According to optB88-vdW, monoclinic LaPd6Te2 (space group Cm) has a density of states within about 0.4 eV of the Fermi level of 0.501 states/eV per atom.